Calculated properties

When HI* + Cl* → HCl* + I* over Mo(110) at an Cl precoverage of 8.9 per nm² (1.12 nm² cell) is calculated with RPBE//rev-vdW-DF2 (remark: the layer rearranges into a higher form than its reference, and a lower one may exist), the E$_{TS}$ − E(separately adsorbed products) is 0.98 eV.